Simulation summary

[r2SCAN] reduced-density amorphous InGaZnO4 (ρ = 5.53 g cm⁻³), O atom (bonded to 2 Ga and 1 Zn; 2.83 Å from the defect) at an O vacancy holding one H (charge -1; as H on metal; the missing O was bonded to 1 Ga and 2 Zn; nearest metals Zn at 1.8 Å, Zn at 2.5 Å, Ga at 2.7 Å, Zn at 3.4 Å and Ga at 3.8 Å) (remark: such values missed their lab check; a learned potential made the glass; metals trap two of the electrons, and in HSE06 such forms are almost never as stable as charge +1): ¹⁷O C_Q = 4.51 MHz, η_Q = 0.62
[r2SCAN] TaN (P-6m2), solute Co atoms, chemical potentials bounded by the elemental phases or spontaneous vacancy formation, competing compounds not considered (remark: not checked against measurements): Q_int (equilibrium, Ta-rich, from the most stable site) = 7.62 eV, Q_int (equilibrium, N-rich, from the most stable site) = 10.28 eV
[PBE0-D3(BJ)] gaseous Pb(NMe2)3: molecular dipole = 1.96 D, energy of the highest-lying occupied molecular orbital = -5.14 eV, computed H-L gap = 2.38 eV, ZPE = 633.6 kJ mol⁻¹, S°_298 = 533 J/(mol K), harmonic wavenumber of the strongest infrared band = 2911 1/cm
[r²SCAN + SOC + Boltzmann transport with a constant mean free path] SrCu4As2 (R-3m), r2SCAN structure (remark: the same calculation in r2SCAN missed its lab check): ordinary R_H (B ∥ a, B → 0, 295 K) = -12.0 ×10⁻¹⁰ m³/C, 295 K low-field ordinary Hall coefficient (B along c, electrons negative, holes positive) = 7.17 ×10⁻¹⁰ m³/C, orientationally averaged weak-field ordinary Hall coefficient at 295 K = -5.58 ×10⁻¹⁰ m³/C
[HSE06 (partly with r²SCAN force constants) + T-matrix and Boltzmann transport] β-Ga2O3 (C2/m), interstitial Cu, charge +1, no free-carrier scattering, 1e20 defects/cm³ (remark: the same calculation in r2SCAN missed its lab check on dopants that give free carriers; the defect's scattering is probably a little low): mean defect-induced phonon scattering rate at 1.5 THz = 2.7 ns⁻¹, mean defect-induced phonon scattering rate at 2 THz = 51 ns⁻¹, mean defect-induced phonon scattering rate at 3 THz = 72 ns⁻¹, mean defect-induced phonon scattering rate at 4 THz = 80 ns⁻¹, mean defect-induced phonon scattering rate at 6 THz = 85 ns⁻¹
[r²SCAN+rVV10] (La, Al)-codoped HfO2 in the antipolar Pbca structure (3.12% and 3.12% cation substitution, respectively, with compensating vacancies at 1.56% of O sites), no applied stress, one SQS realization with cell contents Hf30LaAlO63 (remark: not checked against measurements): total energy difference with respect to the polar Pca2_1 polymorph = -21.2 meV per formula unit
[r2SCAN] Si-doped β-Ga2O3 (C2/m, 1.67% of Ga sites substituted, 6.3×10²⁰ cm⁻³), periodic array of neutral dopants, site beside 4 O, at the undoped r2SCAN lattice, site symmetry m (remark: not checked against measurements): average Si nearest-neighbor distance = 1.652 angstrom, minimum nearest-neighbor bond length d_min of Si = 1.645 angstrom, d_max(Si–NN) = 1.659 angstrom, off-centre displacement of silicon = 0.01 angstrom, mean bond distance between the atom to be replaced and its first neighbours in the perfect host crystal = 1.847 angstrom
[RPBE-D3//r²SCAN+rVV10] HexSH adsorbed on dried amorphous SiO2, with strained, exposed Si and 1.4 free OH per nm², molecular adsorption, coverage 0.69 nm⁻² (remark: the same calculation in r2SCAN+rVV10 missed its lab check; one small patch, and a learned potential made the glass; the surface is metastable, as it has a lower form): energy of adsorption, negative when adsorption is favorable = -1.21 eV
[optB88-vdW//rev-vdW-DF2] surface reaction AlHF2_ads → AlHF_ads + F_ads on NiAl(110), Al/Ni termination (remark: this method puts whole depositions too far uphill): Δ_rE for separately adsorbed species = 0.86 eV
[ωB97X-D3(BJ)] gaseous SeOCl, name: chlorooxoselenium: interatomic distance d(Se-O) = 1.616 angstrom, interatomic distance d(Se-Cl) = 2.169 angstrom, angle between the Se–Cl and Se–O bonds = 106 deg
[RPBE] the hcp Ru(0001) / 7 F atoms per nm² / hcp Ru(0001) junction, listed from the bottom up, close-packed rows parallel (remark: the same calculation in r2SCAN missed its lab check; an idealized interface): smallest work of separation among the possible fracture planes = 1.89 J m⁻²
[transition-state theory on rev-vdW-DF2//r²SCAN+rVV10] bare Cu(111), reaction [C6H6N]* + HfCp2Cl2 → Cl* + [C6H6N]Hf(C5H5)2Cl (HfCp2Cl2 = dichlorobis(cyclopentadienyl)hafnium) at a full inhibitor layer of aniline (bound by aniline → C6H6N* + ½ H2; 5.4 per nm²), less one molecule per cell,, 1.48 nm² cell, gas at 10 Pa (remark: not checked against measurements; a surface atom is drawn up, over an unknown barrier; with estimated vibrations): Arrhenius activation energy of the gaseous product's desorption step, 250 °C = 1.16 eV, base-10 logarithm of the product desorption rate constant in s⁻¹ at 250 °C = 7.5
[RPBE-D3//r²SCAN+rVV10] GaEt3 adsorbed on a free monolayer of h-BN, molecular adsorption, coverage 0.74 nm⁻² (remark: not checked against measurements): energy of adsorption, negative when adsorption is favorable = -0.65 eV
[RPBE//rev-vdW-DF2] an adlayer of CoCp on Co/Si-terminated CoSi(100), 1.17 nm² cell (remark: not checked against measurements; may include the slab's own magnetism): integral formation energy per adsorbate at 3.4 nm⁻², Co(s)/CH4(g)/H2(g) references = 6.32 eV
[ωB97M-V//ωB97X-D3(BJ)] the gas-phase dissociative electron attachment e⁻ + TaClBr3 → TaClBr2 + Br⁻ (remark: not checked against measurements; a ground state's spin is unsure): thermodynamic threshold (T = 0 K) = 0.47 eV
[LDA on r²SCAN+rVV10 geometries] free-standing (101) slab of polar orthorhombic (Pca21) HfO2 with 8 cation layers, top and bottom surfaces each with 4 adsorbed H2O per 36 Å² cell, polar direction c (remark: not checked against measurements; it may have no barrier to the lower form; some molecules are loosely bound and turn easily; sensitive to the arrangement of H; only metastable): difference in vacuum energy level, positively poled face minus negatively poled face = -2.03 eV